{"compound": "Sn₃AsTe₂ (110) surface", "space_group": "#139", "system": "film thickness 12.1 Å", "method": "HSE06 hybrid DFT", "remark": "doubtful", "density of states within about 0.2 eV of the Fermi level [states/eV per atom]": 0.363}
{"compound": "ordered LaIn₀.₅Ga₀.₅ (110) surface", "space_group": "#123", "system": "film thickness 8.0 Å", "method": "r2SCAN+rVV10+SOC", "density of states within about 0.2 eV of the Fermi level [states/eV per atom]": 1.021}
{"compound": "In₃Pd₂Ca₂", "space_group": "#12", "method": "DFT (PBEsol)", "density of states within about 0.2 eV of the Fermi level [states/eV per atom]": 0.426, "shear modulus (Hill average) [GPa]": 31.10, "Young's modulus (Hill average) [GPa]": 80.85, "Poisson's ratio (Hill average)": 0.300, "longitudinal speed of sound in a polycrystal [km/s]": 4.006, "transverse speed of sound in a polycrystal [km/s]": 2.143}
{"compound": "Pt₂ZrSr", "space_group": "#123", "method": "HISS", "density of states within about 0.2 eV of the Fermi level [states/eV per atom]": 0.490, "mean Fermi velocity [10⁵ m/s]": 5.477}
{"compound": "Ga₄CoRh₂La (112̄0) surface", "space_group": "#166", "system": "film thickness 10.4 Å", "method": "HSE06 hybrid DFT", "density of states within about 0.2 eV of the Fermi level [states/eV per atom]": 0.416}
{"compound": "NiMgO₃ (100) surface", "space_group": "#62", "system": "film thickness 10.2 Å", "method": "DFT (PBEsol)", "density of states within about 0.2 eV of the Fermi level [states/eV per atom]": 0.443}
{"compound": "CuPd₃", "system": "slab model of the (0001) surface, t ≈ 9 Å, outermost Cu atoms replaced with Mn", "method": "r2SCAN meta-GGA", "remark": "doubtful", "density of states within about 0.2 eV of the Fermi level [states/eV per atom]": 0.799}
{"compound": "AgZr₂Sc₂ (110) surface", "space_group": "#139", "system": "film thickness 6.7 Å", "method": "v2-sregTM", "density of states within about 0.2 eV of the Fermi level [states/eV per atom]": 1.270}
{"compound": "CoZrMg (001) surface", "space_group": "#63", "system": "film thickness 11.9 Å", "method": "HSE06 hybrid DFT", "density of states within about 0.2 eV of the Fermi level [states/eV per atom]": 0.578}
{"compound": "Pd₆Ge₂Sb (101̄0) surface", "space_group": "#189", "system": "film thickness 12.3 Å", "method": "HSE03", "density of states within about 0.2 eV of the Fermi level [states/eV per atom]": 0.183}
{"compound": "V₂ZrHf₂Se₁₀", "space_group": "#12", "system": "nanosheet, 2-layer slab", "method": "rVV10", "density of states within about 0.2 eV of the Fermi level [states/eV per atom]": 0.479, "largest spin moment on one atom [μB]": 1.276}
{"compound": "Ga₂AuRhSr", "space_group": "#129", "method": "r2SCAN+D3(BJ)-ATM", "density of states within about 0.2 eV of the Fermi level [states/eV per atom]": 0.423}
{"compound": "PbTe₃", "space_group": "#129", "method": "HSE06 hybrid DFT", "density of states within about 0.2 eV of the Fermi level [states/eV per atom]": 0.417}
{"compound": "Zr₇Hf₂", "space_group": "#189", "method": "WC", "density of states within about 0.2 eV of the Fermi level [states/eV per atom]": 1.151}
{"compound": "Sn₂InNi₂", "space_group": "#59", "method": "r2SCAN+rVV10", "remark": "doubtful", "density of states within about 0.2 eV of the Fermi level [states/eV per atom]": 0.308}
{"compound": "GaCoMnNb (110) surface", "space_group": "#216", "system": "film thickness 6.2 Å", "method": "DFT (PBEsol)", "density of states within about 0.2 eV of the Fermi level [states/eV per atom]": 0.837, "spin polarisation near the Fermi level [%]": -24.67, "largest spin moment on one atom [μB]": 2.982}